Pb4Sn2Se5Te (space group P3m1, No. 156)
functional: AM05
remark: doubtful: the gap is so narrow that the bands may be crossed or inverted
theoretical band gap: 0.1 eV

Ni4V2Ge5 (space group Ibam, No. 72), uniaxial strain ε = +2% along [100]
functional: r²SCAN+rVV10
theoretical band gap: 0.0 eV

CaS2C2O6F6 (space group R-3), +1.2% biaxial strain in the (0001) plane
functional: HSE06+D3(BJ)
theoretical band gap: 8.6 eV

AgBiSb2Te4 (space group Cmmm, No. 65)
functional: MS-PBEl
theoretical band gap: 0.0 eV

LiScTe2 (space group Imm2, No. 44)
functional: M06-SX
theoretical band gap: 1.4 eV

Mo3Te4 (space group R-3), +1% uniaxial strain along [0001]
functional: PBEsol
theoretical band gap: 0.0 eV
lab value: unstrained Mo3Te4 (hR15, R-3): band gap = 0 eV (a metal, no gap)

Ag4IrNiAl6 (space group P4mm, No. 99)
functional: LDA
theoretical band gap: 0.0 eV

Y3Ru2In (space group P4/mmm, No. 123)
functional: LDA
theoretical band gap: 0.0 eV

Ga5AlP4Sb2 (space group Pmm2, No. 25)
functional: PBE0
theoretical band gap: 1.6 eV

Mo2V2C3 (space group R3m, No. 160), pressurized to 12 GPa
functional: PBEsol
theoretical band gap: 0.0 eV

Au5ScS4 (space group P-1, No. 2)
functional: HSE06
theoretical band gap: 0.8 eV

MgZr3N (space group Pm-3m, No. 221)
functional: PBEsol
theoretical band gap: 0.0 eV